First-principles data

With transition-state theory on HSE06-D3(BJ)//r2SCAN+rVV10, we obtain for tetrakis(ethylmethylamido)hafnium adsorbed on amorphous Si$_{3}$N$_{4}$ with 4.3 NH$_{2}$ and 4.3 NH per 100 Å² of surface (at a gas pressure of 10 Pa, in a 2.33 nm² simulation cell) (remark: not checked against measurements; one patch of a glass that a learned potential made; the slab has a lower form) a log10 of the equilibrium fractional coverage by the intact molecule at 250 °C, ignoring reactions of -5.2.
With LAK on r2SCAN geometries, we obtain for GaAs (space group F-43m) doped with 6.9×10²⁰ cm⁻³ Te occupying 3.12% of the As sublattice (periodic neutral impurities, r2SCAN lattice of the undoped host, spin-orbit coupling neglected) (remark: the same calculation in HSE06 missed its lab check) a computed change in E$_{g}$ with doping (host-like valence edge to host-like conduction edge) of 0.017 eV.
With PBE0-D3(BJ), we obtain for the gas-phase reaction GaH3(AsH3) → GaH3 + AsH3 a Ga-As bond length to the leaving ligand in the reactant of 2.649 Å, a total Wiberg-Mayer bond index to the leaving ligand of 0.55, a k$_{rel}$ (relaxed force constant) of the bond undergoing dissociation of 40 N/m, a Q$_{Bader}$(L), L = leaving ligand, reactant geometry of 0.12 e and an electronic dissociation energy to unrelaxed fragments of 60 kJ mol⁻¹.
With ωB97M-V/C-PCM//B3LYP-D4, we obtain for the aqueous cleavage of the Si-N bond of Si(OH)2-NH in the ring Si(OH)2NH(SiH2NH)3 (a cluster model of silicon nitride) by F⁻ (3 further explicit waters, etchant at 1 mol/L, associative path) (remark: this method missed its lab check) a ΔG of the reactant complex vs. separated reactants (25 °C) of 16.4 kJ mol⁻¹, a G(TS1) − G(separated reactants) for Si–F formation at 25 °C of 31.3 kJ mol⁻¹, a ΔG for forming the first intermediate, an adduct, from the separate reactants at 25 °C of 23.4 kJ mol⁻¹, a Gibbs free energy of the second transition state (H transfer) relative to the separated reactants at 25 °C of 70.9 kJ mol⁻¹, a second-intermediate free energy referenced to the free reactants (adduct, 25 °C) of 70.1 kJ mol⁻¹ and an Int3 adduct free energy vs. free reactants (25 °C) of 67.7 kJ mol⁻¹.
Calculations on a full inhibitor layer of pentanenitrile (bound by BuCN → C5H8N* + ½ H2) on pristine Mo(110) (1.54 nm² slab cell, inhibitor loading 2.6 molecules/nm²) with optB88-vdW//r2SCAN+rVV10 (remark: r2SCAN+rVV10 missed its lab check on layers' densities and losses) yield an average reaction energy per molecule of -2.66 eV and a reaction energy for refilling the vacancy left by the most weakly bound molecule of -2.16 eV.
Calculations on Hg$_{\mathrm{Zr}}$ in monoclinic zirconium dioxide (space group P2$_{1}$/c) (total magnetic moment 1 μB for q = -1 and 0 μB for q = -2) with r²SCAN (remark: one charge is never the lowest (negative U); the host also self-traps holes; from an extrapolated curve; such barriers missed their lab check, and real ones can be far lower) yield an E$_{b}$,p (classical, CC diagram, q = -2 before capture) of 0.03 eV.
Calculations on MoOCl$_{4}$ adsorbate on the (101) surface of α-cristobalite SiO$_{2}$ with a single silanol coverage of 4.9 per nm² (molecularly adsorbed at 0.61 per nm²) with r2SCAN+rVV10 yield a shortest Mo-O bond length between adsorbate and surface of 2.47 Å, a length of the shortest O-H···Cl H-bond, measured from the surface H atom to the acceptor of 2.45 Å, a maximum change in Mo–Cl bond length upon adsorption of 0.051 Å and a maximum change in Mo–O bond length upon adsorption of 0.000 Å.
Calculations on O$_{\mathrm{i}}$ in 4H-silicon carbide (4H phase, 1 × 10^20 cm^-3 of defects with charge -2, ignoring phonon scattering by free carriers) with PBEsol (partly with r2SCAN force constants) + T-matrix and Boltzmann transport (remark: the same calculation in r2SCAN missed its lab check on dopants that give free carriers; the defect's scattering is probably a little low) yield a ⟨τ$_{ph}$-def⁻¹⟩ at 2 THz of 0.26 ns⁻¹, a ⟨τ$_{ph}$-def⁻¹⟩ at 3 THz of 1.3 ns⁻¹, a ⟨τ$_{ph}$-def⁻¹⟩ at 4 THz of 4.1 ns⁻¹, a ⟨τ$_{ph}$-def⁻¹⟩ at 6 THz of 24 ns⁻¹, a ⟨τ$_{ph}$-def⁻¹⟩ at 8 THz of 94 ns⁻¹ and a ⟨τ$_{ph}$-def⁻¹⟩ at 12 THz of 58 ns⁻¹.
Calculations on an O atom (bonded to 1 In and 3 Zn; 3.40 Å from the defect) at an O vacancy holding one H (charge -1; as H on metal; the missing O was bonded to 1 In and 3 Zn; nearest metals Zn at 1.5 Å, Zn at 1.7 Å, Zn at 1.8 Å, Zn at 2.6 Å and Zn at 2.9 Å) in amorphous indium-zinc oxide (1:3 In:Zn) with LAK on r2SCAN geometries (remark: such values missed their lab check; a learned potential made the glass; metals trap two of the electrons, and in HSE06 such forms are almost never as stable as charge +1) yield a ¹⁷O QCC (C_Q) of -2.30 MHz.
With r2SCAN+rVV10, we obtain for the 180° DW on (31$\bar{4}$0) in wurtzite-type ZnO (IDB*, kink density 1 per 3.5 cells, wall displacement via kink migration, ε$_{xx}$ = ε$_{yy}$ = +4% with z along the polar axis) (remark: this method missed its lab check) an expansion normal to the domain wall of 5 pm.
With ωB97X-D3(BJ), we obtain for gaseous GaEt3 (name: triethylgallium (TEGa)) a Ga(center)–C(ligand) distance of 1.978 Å and a carbon–gallium–carbon angle of 120 degrees.
Calculations on atomic chlorine adsorbed on iridium (111) with iodine preadsorbed at 5.8 atoms/nm² (1.03 nm² of surface per periodic cell) with RPBE//rev-vdW-DF2 (remark: the same calculation in rev-vdW-DF2 missed its lab check on clean surfaces) yield an adsorption energy E$_{ads}$ (negative = bound) of -2.36 eV and a ΔE$_{ads}$ relative to the clean surface (positive = weaker adsorption) of 0.20 eV.